Relaxed structures from a DFT study of As on Al's site at the Al core of the perfect 60° dislocation in AlAs (F-43m)

They can include metastable forms and reference structures, such as a clean host or a free molecule. Learned potentials proposed many of the starting structures, and made any amorphous part.

The host after the guest has left (288 Al and 288 As atoms), relaxed in r2SCAN:
576
Lattice="18.933 -19.7561 -0.9002 22.6942 19.7561 0.4501 0 0 16.0645" pbc="T T T"
As 24.824 -0.434 -0.271
As 23.024 -3.706 -0.018
Al 18.33 -2.873 -0.029
Al 25.332 -2.867 -0.015
As 20.885 -6.992 0.147
Al 23.193 -6.171 0.119
As 16.09 -3.747 0.068
As 30.357 -3.427 0.148
As 20.665 -16.875 0.214
Al 23.039 -16.039 0.208
As 23.205 -13.569 0.231
Al 25.565 -12.775 0.24
As 25.622 -10.28 0.213
Al 20.942 -9.455 0.213
Al 27.964 -9.444 0.246
As 27.974 -6.921 0.176
Al 16.268 -6.19 0.219
Al 30.31 -5.994 0.237
Al 16.137 -16.053 0.273
As 16.291 -13.598 0.331
Al 18.595 -12.749 0.266
As 18.636 -10.29 0.265
Al 14.071 -9.488 0.391
As 14.01 -7.061 0.398
Al 11.624 -3.009 0.428
Al 32.898 -2.765 0.449
As 11.117 -0.629 0.355
As 11.783 -10.304 0.518
Al 9.462 -6.376 0.628
As 40.476 -0.438 0.615
Al 35.969 0.435 0.649
As 7.141 -7.06 0.736
As 33.574 -0.366 0.709
As 9.45 -3.992 0.757
As 36.522 2.854 0.787
Al 5.164 -2.842 0.892
Al 34.49 7.041 0.906
Al 32.188 3.946 0.955
As 32.171 6.346 1.009
As 5.743 -0.428 1.086
Al 8.184 0.34 1.084
Al 1.219 0.446 1.057
As 8.854 2.757 1.133
As 29.925 3.116 1.068
Al 29.845 10.285 1.113
Al 11.358 3.461 1.245
As 11.331 6.01 1.227
Al 27.582 7.082 1.178
As 13.674 9.455 1.238
As 27.543 9.504 1.204
As 25.328 6.187 1.298
Al 13.662 6.933 1.294
As 20.683 9.448 1.329
Al 16.021 10.276 1.307
Al 22.99 10.291 1.3
As 23.047 12.75 1.333
As 16.089 12.763 1.311
Al 25.353 13.609 1.291
As 16.249 2.843 1.422
Al 25.459 3.742 1.357
As 18.412 6.153 1.365
Al 20.721 6.985 1.356
Al 18.45 13.567 1.352
As 18.656 16.033 1.414
As 25.535 16.063 1.375
Al 21.033 16.884 1.419
As 14.414 -0.526 1.522
As 23.217 2.859 1.456
Al 18.558 3.686 1.451
Al 16.657 0.391 1.625
As 21.358 -0.439 1.711
As 28.266 -0.367 1.726
Al 23.621 0.422 1.697
As 19.519 -3.714 2.001
As 26.622 -3.654 2.036
Al 21.798 -2.878 1.961
Al 30.253 0.92 2.003
As 24.404 -6.977 2.142
Al 19.706 -6.169 2.147
Al 14.916 -2.914 2.056
Al 28.966 -2.764 2.088
Al 19.552 -16.036 2.229
Al 22.055 -12.742 2.24
As 22.109 -10.273 2.223
Al 24.439 -9.456 2.212
As 17.425 -7.012 2.227
Al 26.731 -6.137 2.163
As 17.219 -16.904 2.268
As 19.726 -13.576 2.267
As 29.125 -10.325 2.27
Al 17.493 -9.462 2.278
As 31.483 -6.889 2.272
Al 15.194 -12.742 2.353
As 15.207 -10.304 2.385
Al 12.864 -6.265 2.423
Al 33.865 -6.139 2.413
As 12.739 -3.847 2.417
Al 10.633 -9.534 2.547
As 34.033 -3.656 2.464
Al 36.471 -2.868 2.526
As 10.604 -7.132 2.611
As 37.025 -0.443 2.646
Al 39.401 0.421 2.631
Al 6.052 -6.215 2.767
Al 8.446 -3.105 2.803
Al 32.656 0.697 2.757
Al 35.522 3.783 2.815
As 6.132 -3.781 2.876
As 33.228 3.065 2.936
As 35.594 6.21 2.895
Al 31.032 7.109 3.039
As 9.012 -0.732 3.107
As 2.294 -0.41 3.06
Al 4.676 0.442 3.091
As 5.242 2.872 3.114
Al 7.677 3.628 3.137
Al 28.776 3.908 3.104
As 30.998 9.516 3.1
As 7.788 6.121 3.154
As 28.74 6.316 3.168
Al 10.162 6.902 3.217
Al 12.509 10.332 3.229
Al 26.413 10.316 3.228
As 12.663 2.731 3.284
As 14.884 6.13 3.322
Al 24.174 7.011 3.311
As 17.194 9.446 3.322
As 24.127 9.461 3.3
Al 19.524 10.27 3.338
As 26.442 12.754 3.283
Al 13.13 0.266 3.43
As 26.609 2.906 3.367
Al 14.99 3.642 3.393
As 21.891 6.16 3.368
Al 17.215 6.968 3.361
As 19.593 12.738 3.357
Al 21.923 13.58 3.35
As 22.13 16.039 3.418
Al 24.469 16.916 3.397
As 19.768 2.86 3.481
Al 22.048 3.704 3.451
As 17.883 -0.441 3.678
As 24.821 -0.434 3.745
Al 20.152 0.413 3.681
Al 27.045 0.493 3.689
As 23.024 -3.707 3.998
Al 18.33 -2.873 3.987
Al 25.332 -2.867 4.001
Al 23.193 -6.171 4.135
As 16.09 -3.747 4.084
As 20.665 -16.875 4.23
Al 23.039 -16.039 4.225
As 23.205 -13.569 4.247
As 25.622 -10.28 4.229
Al 20.942 -9.455 4.229
As 20.885 -6.992 4.163
As 27.974 -6.921 4.192
Al 16.268 -6.19 4.235
As 30.358 -3.427 4.163
Al 16.137 -16.053 4.289
As 16.291 -13.598 4.348
Al 25.565 -12.775 4.256
Al 18.595 -12.749 4.282
As 18.636 -10.29 4.282
Al 27.964 -9.443 4.262
Al 30.311 -5.995 4.253
Al 14.071 -9.488 4.407
As 14.01 -7.061 4.414
Al 11.624 -3.01 4.444
As 11.117 -0.63 4.371
As 11.783 -10.304 4.534
Al 32.899 -2.762 4.464
Al 9.462 -6.376 4.644
As 40.475 -0.438 4.632
As 33.578 -0.364 4.724
Al 35.97 0.434 4.665
As 7.141 -7.06 4.752
As 9.45 -3.992 4.774
As 36.524 2.854 4.804
Al 5.164 -2.842 4.908
Al 34.49 7.041 4.922
Al 32.19 3.947 4.971
As 32.171 6.347 5.026
As 5.743 -0.428 5.102
Al 8.183 0.339 5.1
Al 1.218 0.446 5.073
As 8.854 2.757 5.149
As 29.927 3.115 5.083
Al 29.845 10.285 5.129
As 11.331 6.01 5.243
Al 27.582 7.082 5.194
As 27.543 9.504 5.22
Al 11.358 3.461 5.262
As 25.328 6.188 5.314
Al 13.662 6.933 5.31
As 20.683 9.448 5.345
As 13.674 9.455 5.255
Al 16.021 10.276 5.323
Al 22.99 10.291 5.316
As 23.047 12.749 5.349
As 16.089 12.764 5.327
Al 25.354 13.609 5.307
As 16.249 2.843 5.438
Al 25.458 3.743 5.373
As 18.412 6.153 5.381
Al 20.721 6.985 5.372
Al 18.449 13.568 5.368
As 18.655 16.033 5.43
As 25.535 16.063 5.391
Al 21.032 16.884 5.436
As 14.414 -0.526 5.538
As 23.217 2.859 5.472
Al 18.558 3.686 5.467
Al 16.657 0.391 5.642
As 21.358 -0.439 5.728
As 28.265 -0.369 5.741
Al 23.621 0.422 5.714
As 19.519 -3.714 6.018
Al 21.798 -2.878 5.977
Al 30.254 0.917 6.016
As 26.622 -3.655 6.052
Al 14.916 -2.914 6.072
Al 28.966 -2.766 6.104
Al 19.552 -16.036 6.246
As 22.109 -10.273 6.239
Al 24.439 -9.457 6.228
As 17.425 -7.012 6.243
As 24.404 -6.977 6.158
Al 19.706 -6.169 6.164
Al 26.731 -6.137 6.179
As 17.219 -16.903 6.285
As 19.727 -13.575 6.283
Al 22.055 -12.742 6.256
As 29.125 -10.325 6.287
Al 17.493 -9.462 6.295
As 31.483 -6.889 6.288
Al 15.194 -12.742 6.369
As 15.207 -10.304 6.401
Al 12.864 -6.265 6.439
Al 33.865 -6.138 6.43
As 12.738 -3.847 6.433
As 34.033 -3.655 6.48
Al 36.47 -2.868 6.542
Al 10.633 -9.534 6.563
As 10.604 -7.132 6.627
Al 39.401 0.422 6.649
As 37.025 -0.443 6.663
Al 6.052 -6.215 6.783
Al 8.446 -3.105 6.819
Al 32.654 0.694 6.771
Al 35.52 3.783 6.831
As 6.132 -3.781 6.892
As 35.593 6.21 6.911
As 33.227 3.062 6.951
As 9.012 -0.732 7.123
As 2.294 -0.41 7.076
Al 4.676 0.442 7.107
As 5.242 2.872 7.13
Al 28.777 3.906 7.119
Al 31.033 7.109 7.055
As 30.998 9.516 7.116
Al 7.677 3.628 7.154
As 7.788 6.121 7.17
As 28.741 6.314 7.184
Al 10.162 6.902 7.234
Al 12.509 10.333 7.245
Al 26.413 10.317 7.244
As 12.663 2.731 7.3
As 14.884 6.13 7.339
Al 24.174 7.011 7.327
As 17.194 9.446 7.338
As 24.127 9.461 7.317
As 26.442 12.754 7.299
Al 13.13 0.266 7.446
As 26.609 2.906 7.383
Al 14.99 3.642 7.409
As 21.891 6.161 7.384
Al 17.215 6.968 7.378
Al 19.524 10.27 7.354
As 19.593 12.738 7.373
Al 21.924 13.58 7.366
As 22.13 16.039 7.434
Al 24.469 16.916 7.413
As 19.768 2.86 7.497
Al 22.048 3.704 7.468
As 17.883 -0.441 7.694
Al 20.152 0.413 7.698
Al 27.047 0.493 7.704
As 24.823 -0.434 7.762
As 23.024 -3.706 8.014
Al 18.33 -2.873 8.003
Al 25.332 -2.867 8.017
As 16.09 -3.747 8.1
As 20.665 -16.875 8.246
Al 23.039 -16.039 8.241
As 25.622 -10.28 8.245
Al 20.942 -9.455 8.245
As 20.885 -6.992 8.179
As 27.974 -6.921 8.209
Al 23.193 -6.171 8.151
As 30.357 -3.427 8.18
Al 16.137 -16.053 8.305
As 23.205 -13.569 8.263
Al 25.565 -12.775 8.272
Al 18.595 -12.749 8.298
As 18.636 -10.29 8.298
Al 27.964 -9.444 8.278
Al 16.268 -6.19 8.251
Al 30.31 -5.995 8.269
As 16.291 -13.598 8.364
Al 14.071 -9.488 8.423
As 14.01 -7.061 8.43
As 11.117 -0.629 8.387
Al 11.624 -3.009 8.46
Al 32.898 -2.764 8.481
As 11.783 -10.304 8.55
As 40.476 -0.438 8.647
Al 9.462 -6.376 8.66
As 33.573 -0.365 8.741
Al 35.968 0.435 8.682
As 7.141 -7.06 8.768
As 9.45 -3.993 8.79
As 36.523 2.854 8.82
Al 5.164 -2.842 8.924
Al 34.491 7.041 8.938
Al 32.189 3.946 8.986
As 32.171 6.346 9.042
As 5.743 -0.428 9.118
Al 8.184 0.34 9.116
Al 1.219 0.446 9.089
As 29.926 3.116 9.1
Al 29.845 10.284 9.145
As 8.854 2.757 9.165
Al 27.582 7.082 9.21
As 27.543 9.504 9.236
Al 11.358 3.461 9.278
As 11.331 6.01 9.259
As 25.329 6.187 9.33
Al 13.662 6.933 9.326
As 13.674 9.455 9.271
Al 16.021 10.276 9.339
Al 22.99 10.291 9.333
As 16.089 12.764 9.343
Al 25.353 13.609 9.323
Al 25.459 3.742 9.389
As 18.412 6.153 9.397
Al 20.721 6.985 9.389
As 20.683 9.448 9.361
As 23.047 12.75 9.365
Al 18.449 13.567 9.384
As 18.655 16.033 9.446
As 25.535 16.063 9.407
As 16.249 2.843 9.454
As 23.217 2.859 9.488
Al 18.558 3.686 9.483
Al 21.033 16.884 9.452
As 14.414 -0.526 9.554
As 21.358 -0.439 9.744
Al 16.657 0.391 9.658
Al 23.621 0.422 9.73
As 28.266 -0.367 9.758
As 19.519 -3.714 10.034
Al 21.798 -2.878 9.993
Al 30.252 0.921 10.038
As 26.622 -3.655 10.068
Al 14.916 -2.914 10.089
Al 28.966 -2.764 10.121
Al 24.439 -9.456 10.244
As 24.404 -6.977 10.174
Al 19.706 -6.169 10.18
Al 26.731 -6.137 10.195
As 17.219 -16.904 10.301
Al 19.552 -16.036 10.262
As 19.726 -13.576 10.299
Al 22.055 -12.742 10.272
As 22.109 -10.273 10.255
As 29.125 -10.325 10.303
Al 17.493 -9.462 10.311
As 17.425 -7.012 10.259
As 31.483 -6.89 10.304
Al 15.194 -12.742 10.385
As 15.207 -10.304 10.417
Al 33.865 -6.139 10.446
As 12.739 -3.847 10.45
Al 12.864 -6.265 10.455
As 34.033 -3.657 10.496
Al 10.633 -9.534 10.579
As 10.604 -7.132 10.643
Al 36.47 -2.868 10.558
As 37.025 -0.443 10.678
Al 39.401 0.422 10.664
Al 6.052 -6.215 10.799
Al 8.446 -3.105 10.835
Al 32.656 0.697 10.789
Al 35.521 3.784 10.847
As 6.132 -3.781 10.908
As 35.594 6.21 10.927
As 33.227 3.065 10.968
As 9.012 -0.732 11.139
As 2.294 -0.41 11.092
Al 4.676 0.442 11.123
As 5.242 2.872 11.147
Al 28.776 3.908 11.136
Al 31.033 7.109 11.071
As 30.998 9.516 11.132
Al 7.677 3.628 11.17
As 7.788 6.121 11.187
As 28.74 6.316 11.2
Al 10.162 6.902 11.25
As 12.663 2.731 11.316
Al 24.175 7.011 11.343
As 24.127 9.461 11.333
Al 12.509 10.332 11.261
Al 26.413 10.316 11.26
As 26.442 12.754 11.315
As 26.609 2.906 11.399
Al 14.99 3.642 11.425
As 14.884 6.13 11.355
As 21.891 6.16 11.4
Al 17.215 6.968 11.394
As 17.194 9.446 11.355
Al 19.524 10.27 11.37
As 19.593 12.738 11.389
Al 21.923 13.58 11.383
Al 24.469 16.916 11.429
Al 13.13 0.266 11.462
As 19.768 2.86 11.513
Al 22.047 3.704 11.484
As 22.13 16.039 11.45
As 17.884 -0.441 11.71
Al 20.152 0.413 11.714
Al 27.046 0.493 11.721
As 24.822 -0.434 11.778
As 23.024 -3.707 12.03
Al 18.33 -2.873 12.02
Al 25.332 -2.867 12.034
As 16.09 -3.747 12.116
As 20.885 -6.992 12.195
As 27.974 -6.921 12.225
Al 23.193 -6.171 12.167
As 30.358 -3.427 12.196
As 20.665 -16.875 12.262
Al 16.137 -16.054 12.321
Al 23.039 -16.039 12.257
As 23.205 -13.569 12.28
Al 25.565 -12.775 12.289
Al 18.595 -12.749 12.314
As 18.636 -10.29 12.314
As 25.622 -10.28 12.261
Al 20.942 -9.455 12.261
Al 27.964 -9.444 12.294
Al 16.268 -6.19 12.268
Al 30.311 -5.995 12.285
As 16.291 -13.598 12.38
Al 14.071 -9.488 12.44
As 14.01 -7.061 12.447
As 11.117 -0.629 12.403
Al 11.624 -3.009 12.476
Al 32.898 -2.763 12.497
As 11.783 -10.304 12.566
Al 9.462 -6.376 12.677
As 40.475 -0.438 12.664
Al 35.97 0.434 12.698
As 7.141 -7.06 12.785
As 9.45 -3.992 12.806
As 33.576 -0.364 12.757
As 36.523 2.853 12.836
Al 5.164 -2.842 12.94
Al 32.188 3.948 13.003
Al 34.491 7.041 12.954
As 5.743 -0.428 13.134
Al 8.184 0.34 13.132
Al 1.218 0.446 13.105
As 29.926 3.116 13.116
As 32.171 6.347 13.058
As 8.854 2.757 13.181
Al 27.582 7.083 13.226
Al 29.845 10.285 13.161
Al 11.358 3.461 13.294
As 11.331 6.01 13.275
As 25.329 6.188 13.346
Al 13.662 6.933 13.343
As 13.674 9.455 13.287
As 27.543 9.504 13.253
Al 22.99 10.291 13.349
Al 25.354 13.609 13.339
Al 25.458 3.742 13.405
As 18.412 6.153 13.413
Al 20.721 6.985 13.405
As 20.683 9.448 13.377
Al 16.021 10.276 13.355
As 23.047 12.749 13.381
As 16.089 12.764 13.359
Al 18.449 13.568 13.4
As 25.535 16.063 13.423
As 16.249 2.843 13.47
As 23.217 2.859 13.504
Al 18.558 3.686 13.499
As 18.655 16.033 13.462
Al 21.032 16.884 13.468
As 14.414 -0.526 13.57
Al 16.657 0.391 13.674
Al 23.621 0.422 13.747
As 21.359 -0.439 13.76
As 28.267 -0.368 13.773
As 19.519 -3.714 14.05
Al 21.798 -2.878 14.009
As 26.622 -3.655 14.084
Al 14.916 -2.914 14.105
Al 28.966 -2.766 14.136
Al 30.255 0.92 14.052
As 24.404 -6.977 14.19
Al 19.706 -6.169 14.196
Al 26.731 -6.137 14.211
As 17.219 -16.903 14.317
Al 19.552 -16.036 14.278
As 19.727 -13.575 14.315
Al 22.055 -12.742 14.288
As 22.109 -10.273 14.271
As 29.125 -10.325 14.319
Al 17.493 -9.462 14.327
Al 24.439 -9.456 14.26
As 17.425 -7.012 14.275
As 31.483 -6.889 14.32
Al 15.193 -12.742 14.401
As 15.207 -10.304 14.433
Al 12.864 -6.265 14.471
Al 33.865 -6.138 14.462
As 12.739 -3.847 14.466
As 34.033 -3.656 14.512
Al 10.633 -9.534 14.595
Al 36.471 -2.868 14.575
As 10.604 -7.132 14.659
As 37.025 -0.443 14.695
Al 39.401 0.422 14.681
Al 6.052 -6.215 14.815
Al 32.655 0.695 14.805
As 6.132 -3.781 14.924
Al 8.446 -3.105 14.851
Al 35.519 3.783 14.863
As 35.593 6.209 14.943
As 33.225 3.063 14.983
As 2.295 -0.41 15.108
Al 4.676 0.442 15.139
Al 31.033 7.109 15.087
As 30.998 9.516 15.148
As 9.012 -0.732 15.156
As 5.242 2.872 15.163
Al 7.677 3.628 15.186
Al 28.777 3.907 15.152
As 7.788 6.121 15.203
As 28.741 6.315 15.216
As 12.663 2.731 15.333
Al 10.162 6.902 15.266
As 24.127 9.461 15.349
Al 12.509 10.332 15.277
Al 26.413 10.317 15.276
As 26.442 12.754 15.332
As 26.609 2.906 15.415
Al 14.99 3.642 15.441
As 14.884 6.13 15.371
As 21.891 6.161 15.416
Al 17.215 6.968 15.41
Al 24.175 7.011 15.359
As 17.194 9.446 15.371
Al 19.524 10.27 15.386
As 19.593 12.738 15.405
Al 21.924 13.58 15.399
Al 24.469 16.916 15.445
Al 13.13 0.266 15.478
As 19.768 2.86 15.529
Al 22.047 3.704 15.5
As 22.13 16.039 15.466
As 17.883 -0.441 15.727
Al 20.152 0.413 15.73
Al 27.048 0.494 15.737
